formula, system, theory, remark, potential energy (relative to the slab at rest and the projectile far away) [eV]
"bare Si(100), with buckled dimers (p(2×2))", "one impact of a neutral 25 eV Kr atom, incident along the normal, aimed at a point 0.1 Å from the highest Si atom, on a line that passes 0.10 Å from Si at the top and 1.82 Å from Si 1.4 Å below the top, slab at 0 K, at the moment of the greatest force on the projectile", r2SCAN, "not checked against measurements; one trajectory, not a mean", 5.96
bare monoclinic HfO₂(1̄11) slab, "one impact of a neutral 25 eV Xe atom, at normal incidence, lateral offsets 0.80 Å from O (1.2 Å down from the top) and 1.59 Å from Hf (1.2 Å down from the top), surface at 0 K, at F_max on the projectile", r2SCAN, "not checked against measurements; one trajectory, not a mean", 12.21
single-silanol α-cristobalite SiO₂(101) (4.9 nm⁻²) dosed with 2.5 nm⁻² HF, "one impact of a neutral 50 eV Ar atom, at normal incidence, lateral offsets 1.30 Å from O (1.1 Å down from the top) and 0.26 Å from Si (2.1 Å down from the top), surface at 0 K, at F_max on the projectile", r2SCAN, "not checked against measurements; one trajectory, not a mean", 25.92
unterminated amorphous InGaZnO₄, "one impact of a neutral 25 eV H atom, at normal incidence, lateral offsets 0.86 Å from O (2.0 Å down from the top) and 1.02 Å from Zn (2.0 Å down from the top), surface at 0 K, at F_max on the projectile", RPBE on r²SCAN geometries, "not checked against measurements; one trajectory, not a mean; a learned potential made the glass", 3.83